DFT-r2SCAN gives BaCaFe<sub>4</sub>O<sub>8</sub> (space group P-31m, trigonal) a mean spins with what they induce (Fe) of 4.57 μB.

r2SCAN+U predicts that Sr<sub>2</sub>YNi<sub>2</sub>GaO<sub>7</sub> (space group Ima2, orthorhombic) has a bulk modulus of 116 GPa.

DFT-r2SCAN predicts that Gd<sub>3</sub>Sc<sub>5</sub>O<sub>12</sub> (space group Ia-3d, cubic) has a mean Bader charge (Gd) of 2.19 e, a mean Bader charge (Sc) of 2.03 e and a mean Bader charge (O) of -1.40 e.

r2SCAN+rVV10 shifted to the HSE06 gap predicts that C<sub>6</sub>H<sub>6</sub>BrN<sub>5</sub> (space group P2<sub>1</sub>, monoclinic) has a refractive index at 589 nm (at 41° from a) of 1.67, a refractive index at 589 nm (at 41° from c) of 1.95 and a refractive index at 589 nm (along b) of 2.01.

r2SCAN+rVV10 predicts that C<sub>8</sub>H<sub>8</sub>CoN<sub>4</sub>O<sub>2</sub>S<sub>2</sub> (space group P2<sub>1</sub>/c, monoclinic) has a magnetic moment of 0.00 μB per atom.

r2SCAN+rVV10 shifted to the HSE06 gap gives Ge<sub>2</sub>P<sub>2</sub>Se<sub>6</sub> (space group Pc, monoclinic) a refractive index at 589 nm (at 16° from c) of 3.18, a refractive index at 589 nm (along b) of 3.31 and a refractive index at 589 nm (at 18° from a) of 3.42.

r2SCAN+U predicts that Ba3V(BO3)3 (space group R-3) has a magnetic moment of 0.12 μB per atom.

DFT-HSE06 predicts that AgAu(CN)<sub>4</sub> (space group P2/c, monoclinic) has a theoretical least direct gap of 4.21 eV, a theoretical band gap with spin-orbit coupling of 3.99 eV and a theoretical least direct gap with spin-orbit coupling of 4.11 eV.

DFT-r2SCAN gives LaCu (space group Pnma) an interband ε2 (0.5 eV) of 66, an interband ε2 (0.75 eV) of 55, an interband ε2 (1 eV) of 47, an interband ε2 (1.25 eV) of 43, an interband ε2 (1.5 eV) of 35 and an interband ε2 (2 eV) of 16.

DFT-r2SCAN gives La3Cu2Au4 (space group C2/m) a states at the Fermi level per eV per atom of its element (La 5d) of 1.07, a states at the Fermi level per eV per atom of its element (La 4f) of 0.14, a states at the Fermi level per eV per atom of its element (Cu 3d) of 0.072 and a states at the Fermi level per eV per atom of its element (Au 5d) of 0.058.

DFT-r2SCAN predicts that Sc4Ge2O (space group I4/mmm) has a plasma frequency of 2.58 eV, a rms Fermi velocity of 3.41 ×10⁵ m/s, a resistivity times mean free path of 26.2 ×10⁻¹⁶ Ω m², a lowest plasma frequency of 2.28 eV, a highest plasma frequency of 2.72 eV and a resistivity times mean free path along best axis of 24.6 ×10⁻¹⁶ Ω m².

DFT-r2SCAN predicts that Na<sub>2</sub>HP<sub>3</sub>O<sub>9</sub> (space group P-1, triclinic) has a mean Bader basin volume (Na) of 8.5 Å³, a mean Bader basin volume (H) of 1.1 Å³, a mean Bader basin volume (P) of 3.0 Å³ and a mean Bader basin volume (O) of 17.3 Å³.